First-principles data

Au$_9$CuAg$_2$ in No. 12 ((100) biaxial strain, ε = +0.75%) was studied in DFT-PBEsol, where its density of states N(E) averaged over approximately E$_F$ ± 0.4 eV equals 0.270 states/eV per atom, its strain-induced change in total energy equals 1.110 meV atom⁻¹ and its average in-plane normal stress (+ tensile, − compressive) equals 1.468 GPa.
NiCu$_2$Co$_2$ in No. 2 (P$\bar{1}$-ordered, unlike-pair fraction 61%) was studied in DFT-r2SCAN, where its density of states N(E) averaged over approximately E$_F$ ± 0.4 eV equals 0.729 states/eV per atom, its electron spin polarization in an energy window around E$_F$ equals -63.11 %, its polycrystalline shear modulus in the Voigt-Reuss-Hill approximation equals 68.35 GPa, its E$_{VRH}$ equals 182.3 GPa, its Γ-point frequency of the computational cell's topmost phonon branch equals 287.1 cm-1 and its largest atomic spin magnetic moment equals 1.981 μ_B.
Within SCAN, Pb$_4$Si$_3$ in No. 160 (same cell size and shape as Sn$_4$Si$_3$) is found to have a density of states N(E) averaged over approximately E$_F$ ± 0.4 eV of 0.197 states/eV per atom.
Within OFR2, GeSi$_{10}$C$_3$ in No. 160 is found to have a density of states N(E) averaged over approximately E$_F$ ± 0.4 eV of 0.132 states/eV per atom.
ordered WSe$_{1.6}$Te$_{0.4}$ in No. 156 was studied in rev-vdW-DF2 (remark: doubtful: the cell isn't fully relaxed), where its density of states N(E) averaged over approximately E$_F$ ± 0.4 eV equals 0.438 states/eV per atom.
Within HSE03, RuIrMnTi in No. 129 is found to have a density of states N(E) averaged over approximately E$_F$ ± 0.4 eV of 0.431 states/eV per atom, an electron spin polarization in an energy window around E$_F$ of 53.07 % and a largest atomic spin magnetic moment of 4.173 μ_B.
W$_3$NbS$_5$Te$_3$ in No. 156 ((0001) biaxial strain, ε = +3%) was studied in r2SCAN+D3(BJ), where its density of states N(E) averaged over approximately E$_F$ ± 0.4 eV equals 0.242 states/eV per atom, its strain-induced change in total energy equals 24.26 meV atom⁻¹ and its average in-plane normal stress (+ tensile, − compressive) equals 6.170 GPa.
Within DFT-HSE06, BiAg$_8$Ca$_2$Sb in No. 115 (shear strain of +6.75% between the [100] and [001] directions) is found to have a density of states N(E) averaged over approximately E$_F$ ± 0.4 eV of 0.311 states/eV per atom, a strain-induced change in total energy of 8.767 meV atom⁻¹ and a shear stress of 1.846 GPa.